Computed values

sphalerite-structure AlN:Fe (4.17 at.% of cations), fully relaxed Al46Fe2N48 supercell, one special quasi-random structure; HSE06 on r2SCAN+rVV10 geometries (remark: this method missed its lab check); calculated electronic band gap (counting any defect levels): 3.53 eV